r2SCAN+rVV10 predicts that YAuS2 (P63/mmc) has a mass density of 5.53 g cm⁻³.

r2SCAN meta-GGA gives Ba₄Sm₂Cu₂O₉ (P4̄n2) a mass density of 6.81 g cm⁻³.